| compound | space group | system | theory | remark | result |
|---|---|---|---|---|---|
| the gas-phase dissociative electron attachment e⁻ + InMe2(OtBu) → InMe(OtBu) + CH3⁻ | - | - | PBE0-D3(BJ)//ωB97X-D3(BJ) | not checked against measurements | minimum energy thermochemically required for the reaction at 0 K 2.58 eV |
| rhombohedral indium gallium zinc oxide (ZnInGaO4) | R3m | Sb_Zn, ordered structure, charge state +3, phonon-carrier scattering neglected, directionally averaged | HSE06 (partly with r2SCAN force constants) + T-matrix and Boltzmann transport | the same calculation in r2SCAN missed its lab check on dopants that give free carriers; the defect's scattering is probably a little low; the real, disordered material conducts heat much less well | lattice thermal conductivity κ_L (300 K, 1e17 defects/cm³) 25.4 W/(m K); lattice component of the thermal conductivity at room temperature with 1 × 10¹⁸ defects per cm³ 25.2 W/(m K); phononic thermal conductivity at room temperature with 1 × 10¹⁹ defects per cubic centimetre 24.0 W/(m K); 300 K lattice thermal conductivity at a defect density of 1E20 cm-3 18.4 W/(m K); phonon thermal conductivity at room temperature and a defect density of 1 × 10²¹ cm⁻³ 9.74 W/(m K) |
| rutile titanium dioxide | - | Ga_Ti, charge +1, spin 1, about Cs symmetry, nucleus: O with 2 Ti at 1.89 to 1.99 Å and 1 Ga at 1.97 Å, 2.77 Å from the atom with the most spin, mean of 2 alike | r2SCAN on HSE06 geometries | in a test radical the isotropic part was over 25% off the all-electron value | a_iso(¹⁷O) -3.86 MHz; anisotropic ¹⁷O hyperfine coupling constant b (A∥ = a + 2b) 1.87 MHz |
| free pair of neutral rubidium and mercury atoms | - | lowest electronic state found, relative to the separated-atom limit | scalar-relativistic r2SCAN | not checked against measurements | interaction potential at an internuclear distance of 0.8 Å 670.0 eV; interaction potential at an internuclear distance of 0.9 Å 413.4 eV; interaction potential at an internuclear distance of 1 Å 260.0 eV; interaction potential at an internuclear distance of 1.1 Å 167.6 eV; interaction potential at an internuclear distance of 1.2 Å 110.6 eV; interaction potential at an internuclear distance of 1.3 Å 74.41 eV |
| SiO2(101) surface (α-cristobalite) bearing 4.9 OH/nm² as single silanols | - | reaction O-Hf(MeCp)2(OMe)* + NH3 → O-Hf(MeCp)2(NH2)* + MeOH (co-reactant's ligand exchange; following O-H* + Hf(MeCp)2Me(OMe) → O-Hf(MeCp)2(OMe)* + CH4; the grafted Hf is bonded to one O of the surface), 1.63 nm² surface cell | RPBE//r2SCAN+rVV10 | r2SCAN+rVV10 missed its lab check on barriers; a higher saddle may lie on the way; a lower path may exist | E_a (relative to the adsorbed state) 1.71 eV; transition state energy with respect to the isolated reactants 1.57 eV; barrier for the back reaction out of an intermediate 1.18 eV |
| HfO2 in the antipolar Pbca structure with a cation-site Sn doping level of 6.25% | - | cell and ions relaxed to zero stress, single Hf30Sn2O64 SQS cell | HSE06 on r2SCAN+rVV10 geometries | not checked against measurements | offset of the highest occupied level from that of the polar Pca2_1 phase, aligned at the anions -0.12 eV; conduction band minimum relative to that of the polar Pca21 phase (aligned at the anions) -0.04 eV |
| rhombohedral TlMo6Se8 | R-3 | r2SCAN-relaxed structure | r2SCAN with spin–orbit coupling + Boltzmann transport with a constant mean free path | the same calculation in r2SCAN missed its lab check | single-band carrier concentration at 295 K from the absolute value of the mean R_H 0.816 ×10²² cm⁻³; Hall mobility per nm of mean free path at 295 K 1.52 cm²/Vs |
| polar orthorhombic (Pca21) HfO2 with Ce on 12.5% of the cation sites, with the dopants clustered on neighbouring sites | - | stress-free, Hf28Ce4O64 cell | r2SCAN+rVV10 | not checked against measurements | mean optical dielectric constant 5.02 |
| Pca21-phase Hf0.5Zr0.5O2 with W on 12.5% and vacancies on 6.25% of the cation sites, the vacancies compensating the dopant charge | - | cell relaxed to zero stress, single Zr14Hf12W4O64 SQS, lowest-energy polarization inversion path found with no imposed uniformity, 32 f.u. | HSE06 on r2SCAN+rVV10 geometries | not checked against measurements; the polar phase is strongly distorted | polarization reversal barrier 57.6 meV per formula unit |
| amorphous HfO2 between TiN(001) electrodes with 5.2 more O per nm² | - | O atom (bonded to 1 Al at 1.90 Å, 1 Ti at 1.92 Å and 1 Hf at 2.09 Å; bonded to the added Al; 1.5 Å into the amorphous HfO2 from the electrode's outer plane) at Al on N's site (0.7 Å outside the electrode's outer plane) in a stack | LAK ΔSCF on r2SCAN geometries | atoms' shifts narrowly missed their lab check; one small model of the interface; the stack has a lower, rebuilt form; includes a wider rearrangement of the stack; atoms move off their sites; the oxide's binding energies are probably too high | O 1s core-level binding energy referenced to E_F and calibrated against one experimental peak 530.18 eV |
| non-crystalline In–Ga–Zn oxide with [In]:[Ga]:[Zn] = 5:1:3 | - | O atom (bonded to 2 In and 1 Zn; to 2 In and 2 Zn without the defect; 2.92 Å from the defect) at an O vacancy holding two H (charge 0; as two H on metals; the missing O was bonded to 3 In and 1 Zn; nearest metals In at 1.9 Å, In at 2.5 Å, In at 2.5 Å, Zn at 2.6 Å and In at 3.6 Å) | HSE06 on r2SCAN geometries | such values missed their lab check; a learned potential made the glass | ¹⁷O NMR quadrupolar coupling parameter C_Q 5.16 MHz |
| monoclinic HfO2 | P21/c | Sn on Hf's site next to interstitial O, charge +2, C1 symmetry, local vibrational mode: the only one | DFT-r2SCAN | may lie within the host's longitudinal optical band | mode kinetic energy fraction on the defect O 0.48; mode kinetic energy fraction on O at 1.45 Å from the defect's O 0.34; mode kinetic energy fraction on O at 1.51 Å from the defect's O 0.14 |
| clean (010) face of orthorhombic NiSi (Pnma, shortest axis b) | - | surface Si atom (bonded to 4 Ni and Si, and to C of the adsorbate; 0.1 Å above the adsorbate-free surface's top heavy atom; one of 2 alike) beside intact adsorbed thiophene, 0.89 nm⁻² coverage | r2SCAN+rVV10 | the thin slab distorts; the surface is metastable, as it has a lower form | shortest Si–Ni bond length 2.28 Å; max. Si-Ni bond distance 2.42 Å; bond distance R(Si–Si) 2.46 Å; interatomic distance of the Si-C bond (substrate to adsorbate) 1.95 Å |
| 6-atom W cluster on TiN(111), with a full layer of O in the places of the next N, and H on one O in three | - | - | r2SCAN+rVV10 | an idealized termination; this method missed its lab check; reactions weren't searched for, so a lower one may exist | energy difference E(surface bonds broken) − E(lowest intact form) -2.79 eV |
| SiI4 adsorbed on Si-terminated tetragonal MoSi2(112) | - | - | detailed balance with unit sticking on rev-vdW-DF2 | this method missed its lab check on binding energies; an adsorbate has partly split; some starts fell apart, so it may be short-lived | log10(k_des/s⁻¹) at 200 °C -5.3; log10(k_des/s⁻¹) at 300 °C -1.6; log10(k_des/s⁻¹) at 400 °C 1.0 |
| bare Mo(110) facet | - | reaction ZnEt2 → ZnEt* + Et* (dissociative adsorption), 1.12 nm² surface cell | rev-vdW-DF2//r2SCAN+rVV10 | r2SCAN+rVV10 missed its lab check on barriers; the saddle may be that of another motion | E_a (relative to the adsorbed state) 0.01 eV; transition state energy with respect to the isolated reactants -1.66 eV; reverse reaction barrier 0.79 eV; overall reaction barrier, maximum energy rise from any state to a subsequent state 0.01 eV |
| baddeleyite (zirconia) | - | Cu_Zr, charge +2, spin 3/2, about C1 symmetry, nucleus: Zr with 7 O at 2.04 to 2.36 Å, 2.36 Å from the atom with the most spin | DD-PBE0 on HSE06 geometries | a lower, rearranged state exists; the ground state is unsure | N↑ − N↓ in the atom's Voronoi cell -0.016 electrons |
| diamond cubic silicon | Fd-3m | (Bi_Si + Cl_i) complex, charge 0, C1 but nearly Cs symmetry, local vibrational mode: the only one, mostly of atoms other than the defect's Cl | DFT-r2SCAN | may depend on the cell's size and k-points | harmonic frequency 533 1/cm; harmonic wavenumber (³⁷Cl in place of ³⁵Cl at the defect's Cl) 532 cm-1 |
| free pair of neutral technetium and rhodium atoms | - | lowest electronic state found, interaction energy divided by the bare nuclear Coulomb repulsion | scalar-relativistic r2SCAN | not checked against measurements; r2SCAN's free Tc atom has a configuration that isn't the lowest in CCSD(T) | screening function at r = 1 Å 0.00667; screening function at r = 1.1 Å 0.00439; screening function at r = 1.2 Å 0.00284; screening function at r = 1.3 Å 0.00179; screening function at r = 1.4 Å 0.00107; screening function at r = 1.5 Å 0.000598 |
| aqueous conversion of [Cu(HS)(H2O)] (linear, singlet) to [Cu(HS)(H2O)2] (T-shaped, singlet) | - | balanced by liquid water; ligand, in any protonation state: sulfide | ωB97M-V/SMD//B3LYP-D4 with 12 explicit outer waters and a learned potential's vibrations | not checked against measurements; unsure by about 10 kJ/mol | standard free energy change ΔG° at 25 °C 22.0 kJ mol⁻¹ |
| reaction dmap* → CH3N(CH2)CH2CH(CH3)O* + H* on Ni-terminated δ-Ni2Si(100) (axes b < a < c) | - | dmap: 1-dimethylamino-2-propoxide | optB88-vdW//rev-vdW-DF2 | the same calculation in rev-vdW-DF2 missed its lab check | intrinsic activation energy of the surface step, from the adsorbed reactant 1.12 eV |
| cyclo-C(CH3)CH2CH2CH2CH adsorbed on the Al/Sc-terminated Al3Sc(111) surface | - | - | r2SCAN+rVV10//rev-vdW-DF2 | the same calculation in rev-vdW-DF2 missed its lab check | E_ads (negative if bound) -0.68 eV; reaction energy of formation from gaseous CH4 and gaseous H2 5.27 eV |
| Si3Ge (P-4m2) with Ga on 12.5% of the Ge sites (1.5×10²¹ cm⁻³) | - | ordered alloy, periodic array of neutral dopants, at the undoped r2SCAN lattice, no spin-orbit coupling | TASK on r2SCAN geometries | the same calculation in HSE06 missed its lab check | hole Drude effective mass 0.343 m_e; unscreened Drude plasma energy 2.46 eV |
| O dangling bond backed by one Al near the amorphous Al2O3/monolayer MoS2 interface | - | 0.3 Å into the a-Al2O3 from interface 2 | HSE06+D3(BJ) | one site in one model; the carrier is trapped on other atoms nearby | net magnetic moment (spin only) in charge state 0 1 μ_B; minimum bond length at the O atom (O–S bond), charge state 0 1.65 Å; IAO-based partial atomic charge on O at total charge 0 -0.83 e; peak single-atom spin from Hirshfeld population analysis, on Mo, in the 0 charge state 0.44 μ_B |
| gas-phase protolysis Rh(C2H4)2Cp + HI → Rh(C2H4)2I + CpH | - | - | PBE0-D3(BJ)//ωB97X-D3(BJ) | the same calculation in ωB97M-V missed its lab check on activation energies; the saddle lies below the separated products | H(TS) − H(separated reactants) at 298 K on the singlet (S = 0) surface 52.5 kJ mol⁻¹ |
| RuCp2 adsorbed on bare θ-TaN(0001), ending in Ta | - | not dissociated, surface concentration 1.12E14 cm-2 | r2SCAN+rVV10 | the program warned about an electronic state; partly dissociated, with a bond stretched by over 18%; the surface is metastable, as it has a lower form | net Bader charge of the adsorbate -2.55 e; Φ(with adsorbate) − Φ(without adsorbate) -1.66 eV |
| cluster of 4 Sn atoms on the bare (0001) surface of α-Al2O3 | - | minimum-energy configuration found, non-reacted with the surface | rev-vdW-DF2 | the same calculation in r2SCAN+rVV10 missed its lab check; the flat form isn't level | per-atom dissociation energy of the supported cluster into isolated adatoms 0.95 eV; dissociation energy for loss of one atom as an isolated adatom 1.20 eV; energy required to break up into separate 2- and 2-atom clusters on the surface 1.88 eV |
| reaction Ru(acac)2(CO)2* → Ru(acac)2(CO)* + CO* on Ru(0001) precovered with 5.0 H per nm² | - | 1.59 nm² cell, acac: acetylacetonate | optB88-vdW//rev-vdW-DF2 | the same calculation in rev-vdW-DF2 missed its lab check on clean surfaces' barriers; the search may have missed a lower arrangement of the layer; any barrier to entering the layer is left out | apparent activation barrier, referenced to the gas-phase reactant -2.58 eV |
| non-crystalline In–Ga–Zn oxide with [In]:[Ga]:[Zn] = 4:1:1 | - | Ga atom (neighbours O at 1.87, 1.90 and 2.00 Å; H at 1.58 Å; nearest metal In at 3.05 Å; 1.58 Å from the defect) at an O vacancy holding one H (charge +1; as H on metal; the missing O was bonded to 1 In and 2 Ga; nearest metals Ga at 1.8 Å, In at 2.3 Å, Ga at 2.7 Å, In at 3.6 Å and In at 3.6 Å) | r2SCAN ΔSCF | not checked against measurements; a learned potential made the glass; without the cell's charged background, about 0.2 eV higher per unit of positive charge | Ga 2p XPS binding energy shift vs. the mean over Ga atoms in the defect-free film 0.02 eV |
| tetragonal Nb3Be2 | P4/mbm | r2SCAN-relaxed structure | r2SCAN with spin–orbit coupling + Boltzmann transport with a constant relaxation time | the same calculation in r2SCAN missed its lab check on Hall coefficients for a constant mean free path | low-field ordinary Hall constant at 295 K for a field applied along the a direction (positive if hole-like) 1.43 ×10⁻¹⁰ m³/C; normal Hall coefficient at 295 K in a weak magnetic field parallel to c (negative for n-type conduction) 2.56 ×10⁻¹⁰ m³/C; direction-averaged ordinary low-field Hall coefficient R_H at 295 K (negative for electrons) 1.81 ×10⁻¹⁰ m³/C |
| bare (111)-oriented rhodium surface | - | surface Rh atom (bonded to 9 Rh, and to N of the adsorbate; 0.1 Å above the adsorbate-free surface's top heavy atom) beside reacted SiH(NMe2)3 (split into C6H18N3Si (on Rh) and H (on Rh)), 1.01 nm⁻² coverage | PBEsol ΔSCF on r2SCAN+rVV10 geometries | its lab check passed, but had no case like this; other products may be lower | Rh 3d5/2 core-level binding energy relative to E_F (calibrated against one experimental peak) 307.13 eV; rhodium 3d5/2 core-electron binding energy shift (ΔCEBE) from the same level in the substrate -0.08 eV |
| monoclinic P21/c phase of Hf0.5Zr0.5O2 with 6.25 cat.% Ge and an uncompensated O-vacancy site fraction of 3.12% | - | cell and ions relaxed to zero stress, single Hf15Zr15Ge2O62 SQS cell | r2SCAN+rVV10 | - | CN_eff(O) 3.4; average bond length l_av of O 2.124 Å |